[DFT (PBEsol)] monoclinic TiPtSi2 (space group Pm): average DOS within approximately ±0.4 eV of the Fermi level = 0.598 states/eV per atom
[DFT (PBEsol)] hexagonal TiPdGe (space group P-62m): average DOS within approximately ±0.4 eV of the Fermi level = 0.625 states/eV per atom